DFT results

Q: What does ωB97X-D3(BJ) give for the gas-phase addition pathway from CrO₂Cl₂ + CH₃OH to Cr(OHCH₂O)(OH)Cl₂?
A: The Hirshfeld charge on the Cr in the first reactant is 0.70 e, the H-C distance (reacting bond in the second reactant) is 1.10 Å and the H-C Mayer bond order (reacting bond in the second reactant) is 0.99.